When Hf(NH2)Br3* → Hf(NH2)Br2* + Br* on Hf/N-terminated HfN(100) is calculated with rev-vdW-DF2, the d(Hf–Br) at the transition state for the bond being cleaved is 3.80 angstrom, the rigid-slab imaginary frequency at the first-order saddle point, given as a positive number is 47 cm⁻¹, the q_Bader(ads) at the TS is -1.03 e and the zero-point vibrational energy correction to the forward reaction barrier is -0.02 eV.